reconstructed m-HfO₂(001), clean until 0.9 O per nm² were replaced by S, recoil ejection of Hf from the surface, kick along the outward normal to Hf, 5 Hf-O and 1 Hf-S bonds to the surface, 0.88 Å below the highest atom, 1.06 nm² cell at 0 K
functional: HSE06 on r2SCAN geometries
remark: not checked against measurements
single-point removal energy of neutral Hf with no geometry optimization: 23.12 eV

W at the coincidence interface of Rh(111) with Ta-terminated WC-type TaN(0001), one solute atom per 1.00 nm², matched at 16:13 surface cells, rotated by 13.9°, TaN strained by 1.5% and 1.5%
functional: DFT-PBEsol
remark: not checked against measurements; an idealized interface, with no sites tried inside the TaN
segregation energy at the most stable site, relative to a substitutional site in bulk Rh (negative = favorable segregation): 0.17 eV

AlSe monolayer with the GaSe structure on polar monolayer Ga₂Se₃ with the α-In₂Se₃ structure, 1×1 on 1×1 supercell, polar layer strained to match, its dipole pointing toward the GaSe-type AlSe on its fourfold side
functional: rev-vdW-DF2 with spin-orbit coupling
remark: not checked against measurements
top of the valence band at 0.28 of the distance from Γ to M referred to the vacuum level above: -4.898 eV
projected weight of the highest-energy valence band state on layer 1 from the bottom: 100 %
projected weight of the highest-energy valence band state on layer 2 from the bottom: 0.00 %
CBM energy at the M point referenced to the top-surface vacuum level: -4.127 eV
layer-projected weight of the conduction band minimum (CBM) on layer 1 from the bottom: 42 %
layer-projected weight of the conduction band minimum (CBM) on layer 2 from the bottom: 58 %

C on Si's site near the interface of nitrided SiO2 on 4H-SiC(11-20), 0.9 Å into the 4H-SiC from interface 1
functional: TASK
remark: one site in one model; one charge is only metastable; the same calculation in HSE06 missed its lab check
position of the +1/0 charge transition level relative to the valence-band maximum of 4H-SiC: -0.16 eV
position of the 0/-1 charge transition level relative to the valence-band maximum of 4H-SiC: 2.97 eV
position of the -1/-2 charge transition level relative to the valence-band maximum of 4H-SiC: 3.23 eV

reaction Ti(cyclo[CCHCHCHCH])(CH3)2(Cp)* → Ti(CH3)2(Cp)* + cyclo[CCHCHCHCH]* on Si/Ti-terminated C54-TiSi2(131) (axes a < b < c)
functional: rev-vdW-DF2
remark: this method puts whole depositions too far uphill; an adsorbate's ring lies on the surface, and has nearly left its metal
ΔEr (each adsorbed species calculated separately): -2.05 eV

(Ca, Zr) co-doped layered hexagonal AlN with 16.7% Ca and 16.7% Zr on the cation sites, layers held flat, in-plane lattice fixed to that of wurtzite (0001) at -1% biaxial strain, one Al₃₂Ca₈Zr₈N₄₈ special quasirandom structure
functional: DFT (LDA)
remark: not checked against measurements
total energy relative to the wurtzite-structure film: 320.9 meV per formula unit

Ba-alloyed RP Sr₄Ti₃O₁₀ (2 Sr → Ba per 2 f.u.), lowest arrangement found, stress-free, space group Cm, the ideal Ruddlesden-Popper cell's axes a ≤ b
functional: DFT-PBEsol
remark: not checked against measurements; functionals disagree on whether it's polar; includes local shifts around the defects
average polar shift of Ti in the a direction: 0.021 Å
average b-axis polar displacement of titanium atoms: 0.021 Å
mean Ti polar displacement along the c axis: 0.004 Å

SiMe3(NHSiMe3) adsorbed on bare bixbyite In2O3(111), intact molecule, surface coverage 0.56 nm^-2
functional: r2SCAN+rVV10
remark: at best metastable, as a reacted form is lower in r2SCAN+rVV10
surface deformation energy: 0.08 eV
energy cost of distorting the adsorbate from its free geometry to its adsorbed geometry: 0.18 eV
E_int between the deformed adsorbate and surface: -1.65 eV
dispersion component of the adsorption energy from the nonlocal correlation functional: -0.71 eV

atomic Al adsorbed on Al-terminated RuAl(100) precovered with 14.9 Al per nm², in-plane cell area 1.61 nm²
functional: RPBE//rev-vdW-DF2
remark: the same calculation in rev-vdW-DF2 missed its lab check on clean surfaces; the layer is metastable
formation energy, Al(s) reference: 0.02 eV

amorphous 1:3:2 indium-gallium-zinc oxide, H atom (of a hydroxyl; nearest O at 0.974 and 2.16 Å; its O has Zn at 1.96 Å (which has 5 O), Zn at 2.03 Å (4 O), In at 2.56 Å (4 O)) at interstitial H (charge -1; as a hydroxyl; nearest metals Zn at 2.4 Å, Zn at 2.4 Å, Zn at 2.4 Å, Ga at 2.6 Å and In at 2.7 Å)
functional: LAK on r2SCAN geometries
remark: such values missed their lab check, which had only other elements; a learned potential made the glass; metals trap two of the electrons, and in HSE06 such forms are almost never as stable as charge +1; includes a lasting rearrangement of the glass
²H quadrupole coupling constant C_Q: 0.265 MHz
quadrupolar asymmetry parameter ηQ: 0.03

reaction Ru(C2H5)Cp(CO)2* → Ru(cyclo[CCHCHCHCH])(C2H5)(CO)2* + H* on Ru(10-15) precovered with 8.9 O per nm², in-plane cell area 1.69 nm²
functional: RPBE//rev-vdW-DF2
remark: the layer has a lower arrangement that the search missed; the layer rearranges into a higher form than its reference, and a lower one may exist; the search may have missed a lower arrangement of the layer
transition-state energy referenced to the vapour-phase reactant: 0.83 eV

antipolar orthorhombic (Pbca) Hf0.5Zr0.5O2 with Y on 3.12% of the cation sites and P on 3.12% of the cation sites, stress-free, one quasi-random Hf15Zr15YPO64 cell
functional: r2SCAN+rVV10
remark: not checked against measurements
energy referenced to the polar Pca21 structure: 1.0 meV per formula unit